According to HSE06, Sc₂Ba₃O₅Te (space group P4/mmm) has a ΔHf of -3.06 eV atom⁻¹. According to r²SCAN, Gd₂SrB₂N₄ (space group Immm) has a ΔHf of -1.42 eV atom⁻¹. At the r²SCAN level, Nb₃Pb₂TlO₁₀ (space group P3m1) shows a ΔHf of -2.35 eV atom⁻¹. At the r²SCAN level, BaTeO₃ (space group Pnma) shows a ΔHf of -2.04 eV atom⁻¹. At the r²SCAN level, RbAgCd4As2 (space group R-3m) shows a ΔHf of -0.26 eV atom⁻¹. At the r2SCAN+rVV10 level, SnGa₂I₂ (space group I4̄m2) shows a ΔHf of -0.25 eV atom⁻¹. At the PBE level, Cd₂CaNa (space group Fm3̄m) shows a ΔHf of -0.19 eV atom⁻¹. According to r2SCAN+rVV10, Sr₂PI (space group R3̄m) has a ΔHf of -1.68 eV atom⁻¹.